Calculated properties

cubic Cs2KCrBr6(110) slab in Fm-3m, cubic, 7.9 Å slab; r²SCAN; largest spin moment on one atom: 2.942 μB
monoclinic Sr2GaSiN in P21/m, monoclinic; r²SCAN; formation energy: -0.74 eV per atom
orthorhombic La2CdZnSbPO2 in I212121, orthorhombic; HSE; computed band gap: 1.40 eV
orthorhombic SrRuO3 (monostrontium ruthenate) in Imma, orthorhombic; PBEsol+DMFT; largest lasting moment of a d shell in the paramagnet: 1.207 μB; largest instantaneous moment of a d shell: 1.852 μB; mass enhancement of the quasiparticles: 2.566
rhombohedral AuBi2Sb(11-20) slab in R-3m, rhombohedral, 10.7 Å slab; optB86b-vdW (remark: doubtful: it includes the strain energy of another functional's geometry); surface energy: 0.61 J/m²
orthorhombic Mg4Mo3WN8 in Imm2, orthorhombic; SevenNet-0 (machine-learned potential); shear modulus (Hill average): 89.56 GPa; Young's modulus (Hill average): 243.4 GPa; highest zone-centre vibration of the computed cell: 786.8 cm⁻¹; energy of mixing from MgMoN2 and MgWN2 in the P63/mmc structure: -0.902 meV/atom; Poisson's ratio (Hill average): 0.359; longitudinal speed of sound in a polycrystal: 7.542 km/s
trigonal Ti3Mo3Ge2Si in P31m, trigonal, neutral Ti_Ge center, 27 atoms per supercell, pure elements as reference; HSE (remark: doubtful: it includes the strain energy of another functional's geometry); formation energy: 2.10 eV
tetragonal MgZr12Al3 in P4/mmm, tetragonal; HSE; density of states within about 0.4 eV of the Fermi level: 0.691 states/eV per atom
Ba2SbSnP in P21/m, (100) surface, 14.7 Å film; HSE; computed band gap: 0.61 eV
hexagonal vanadium diboride, Mo_V center, site fraction 1/8; r²SCAN; density of states within about 0.4 eV of the Fermi level: 0.368 states/eV per atom
TiRu2Ni3Al4, (110) film, about 8 Å thick, with Si for the outermost Al; HSE; work function: 4.69 eV
monoclinic CaFe4Al8 in C2/m, monoclinic, neutral B_i center, 26-atom supercell; GGA-PBEsol; largest shift of a host atom: 0.366 Å
CoNi4Si10 in I4/m, (100) surface, 8.5 Å film; r²SCAN; surface energy: 1.78 J/m²
monoclinic HfTi2S6 in C2/m, monoclinic; HSE06+D3(BJ); median energy of the optical transitions: 3.713 eV
trigonal Mo2Ru3Ni(11-20) slab in P3m1, trigonal, 6.8 Å slab; r²SCAN; mean distance to the nearest neighbour: 2.520 Å; distance between the film's outermost nuclei: 5.412 Å; shortest distance between two atoms: 2.340 Å
CuAuIn in Imma; r²SCAN; density of states within about 0.4 eV of the Fermi level: 0.302 states/eV per atom